Computed values

clean Rh(111), surface Rh atom (bonded to 9 Rh, and to Al of the adsorbate; level with the adsorbate-free surface's top heavy atom) beside reacted AlMe2Cl (split into CH3AlCl (on Rh) and CH3 (on Rh)), areal coverage of 1.01 per square nanometer by r2SCAN on r2SCAN+rVV10 geometries (remark: other products may be lower) -> net Bader charge of the rhodium atom in the ground state -0.54 e, final-state partial charge on Rh from Bader analysis, including the charge of the core hole -0.57 e